Simulation summary

Q: What does HSE06 ΔSCF on r2SCAN+rVV10 geometries give for an As atom (bonded to 3 H, and to Hf of the surface) of intact adsorbed AsH3 on surface-hydroxylated m-HfO2(-111) (2.3 OH_t and 2.3 OH_br per nm²) (coverage 0.76 per nm²) (remark: its lab check passed, but had no case like this; its calibration, in a metal, may not carry over)?
A: The As 3d5/2 core-electron binding energy (CEBE) from the adsorbate-free substrate's vacuum level on a scale anchored to one measured line is 48.20 eV.

Task: estimate the r2SCAN ΔSCF on r2SCAN+rVV10 geometries result for a surface As atom (bonded to 3 Ga, and to Si of the adsorbate; 0.4 Å below the adsorbate-free surface's top heavy atom) beside reacted SiCl4 (split into Cl3Si (on As) and Cl (on Ga)) on bare GaAs(110) (coverage 0.74 per nm²) (remark: its lab check passed, but had no case like this; its calibration, in a metal, may not carry over; other products may be lower).
Answer: As 3d5/2 core-electron binding energy (CEBE) from the adsorbate-free substrate's vacuum level on a scale anchored to one measured line 46.34 eV

Q: What does PBEsol ΔSCF on r2SCAN+rVV10 geometries give for an As atom (bonded to 3 C) of gaseous trimethylarsine (AsMe3) (isolated molecule) (remark: its lab check passed, but lacked some of these elements; its calibration, in a metal, may not carry over)?
A: The As 3d5/2 core ionization energy (vacuum-level reference, calibrated using one measured peak) is 47.73 eV.

Q: What does PBEsol ΔSCF on r2SCAN+rVV10 geometries give for a surface As atom (bonded to Ga and 2 In; level with the surface's top heavy atom; one of 3 alike) of clean In0.5Ga0.5As(110) slab (remark: its lab check passed, but had no case like this; the alloy is an ordered stand-in; its calibration, in a metal, may not carry over)?
A: The As 3d5/2 core ionization energy (vacuum-level reference, calibrated using one measured peak) is 45.40 eV.

Task: estimate the r2SCAN ΔSCF on r2SCAN+rVV10 geometries result for an As atom (in AsH; bonded to H, and to 2 Ru and Al of the surface) of reacted AsH3 (split into AsH (on Al and Ru) and 2 × H (on Ru)) on bare RuAl(110) (coverage 1.00 per nm²) (remark: its lab check passed, but had no case like this; its calibration, in a metal, may not carry over; other products may be lower).
Answer: EB(As 3d5/2) (EF = 0, calibrated to one experimental line) 40.48 eV

Q: What does PBEsol ΔSCF on r2SCAN+rVV10 geometries give for an As atom (bonded to 3 Cl, and to Cu of the surface) of intact adsorbed AsCl3 on bare Cu(111) (coverage 1.14 per nm²) (remark: its lab check passed, but had no case like this; its calibration, in a metal, may not carry over; at best metastable, as a reacted form is lower)?
A: The EB(As 3d5/2) (EF = 0, calibrated to one experimental line) is 43.02 eV.

Q: What does RPBE ΔSCF on r2SCAN+rVV10 geometries give for an As atom (bonded to 3 H, and to Ru of the surface) of intact adsorbed AsH3 on bare Ru(0001) surface (coverage 0.99 per nm²) (remark: its lab check passed, but had no case like this; its calibration, in a metal, may not carry over; at best metastable, as a reacted form is lower)?
A: The EB(As 3d5/2) (EF = 0, calibrated to one experimental line) is 42.44 eV.

Q: What does r2SCAN ΔSCF on r2SCAN+rVV10 geometries give for an As atom (bonded to 4 Mo of the surface) of reacted AsH3 (split into As (on Mo) and 3 × H (on Mo)) on bare Mo(110) surface (coverage 0.89 per nm²) (remark: its lab check passed, but had no case like this; its calibration, in a metal, may not carry over; other products may be lower)?
A: The EB(As 3d5/2) (EF = 0, calibrated to one experimental line) is 40.07 eV.